{"formula": "VWSi4 (010)", "sg": "Cmmm", "case": "film 7.8 angstroms in thickness", "xc": "PBEsol", "density of states within about 0.2 eV of the Fermi level [states/eV per atom]": 0.657}
{"formula": "ZnCdRh4O8", "sg": "F-43m", "xc": "PBEsol", "formation energy [eV per atom]": -0.95}